Calculated properties

- ordered AlP0.5Sb0.5 (R3m), at 2 GPa: DFT-PBE second-order elastic constant C33 137.5 GPa, second-order elastic constant C44 32.13 GPa
- Sn8Pb2Se5Te5 (Cm): SCAN (remark: doubtful: it includes the strain energy of another functional's geometry) heat of formation -0.34 eV per atom
- CoIrCl6 (cobalt iridium chloride), 2D form: TPSS VBM depth below vacuum 6.45 eV
- Co3SeSn2S (R3m): DFT-PBEsol heat of formation -0.36 eV per atom
- InAg3O2 (indium silver oxide) (Cmce): DFT (LDA) heat of formation -0.23 eV per atom
- Ba2ZrTiO6 (barium zirconium titanium oxide) (P4/mmm), -1.2% biaxial strain in the (001) plane: DFT-PBEsol atomic volume 13.4 A^3/atom
- Ag2HgTiO4 (silver mercury titanium oxide) (P-3m1): PW91 calculated electronic band gap 0.00 eV
- RhCo3 (Cmmm): RPBE net magnetization 1.49 μB/atom